First-principles data

Y2Ni6B (R-3m) was studied in r2SCAN meta-GGA, where its formation energy equals -0.35 eV/atom.
LiPrW2O8 (lithium praseodymium tungstate) (P-1) was studied in r2SCAN shifted to the HSE06 gap (remark: 4f levels left out), where its onset of direct absorption at 1 per μm equals 5.16 eV, its calculated onset above band gap equals 0.14 eV, its onset of direct absorption at 10 per μm equals 5.49 eV, its direct absorption at 589 nm equals 0.00 per μm and its efficiency of an ideal solar cell 0.5 μm thick by direct absorption equals 0.0 %.
Within r2SCAN meta-GGA, SrAg2O3 (Pmmn) is found to have a permittivity at 633 nm (ε1) of 3.0 and a permittivity at 633 nm (ε2) of 3.7.
Within r2SCAN+rVV10, C10H13NO4 (P-1) is found to have a formation energy of -0.35 eV/atom.